Rb4AlGa3O8 in P-4m2 by GGA-PBEsol (remark: doubtful: the cell and its end members may not have kept one structure) → ΔH_mix relative to RbAlO2 (Fd-3m) and RbGaO2 (Fd-3m) -0.640 meV per atom
ordered RbAl0.5Ga0.5O2 in I-4m2, tetragonal by DFT-LDA (remark: doubtful: it includes the strain energy of another functional's geometry) → ΔH_mix relative to RbAlO2 (Fd-3m) and RbGaO2 (Fd-3m) -3.585 meV per atom